Computed values

Within r²SCAN, Al at the Σ5 (210)[001] symmetric tilt grain boundary in fcc Cu (substituting for Cu 2.6 Å from the boundary plane, one solute atom per 0.86 nm²) (remark: this method missed its lab check) is found to have a segregation energy relative to a substitutional site in bulk Cu (negative = favorable segregation) of -0.03 eV.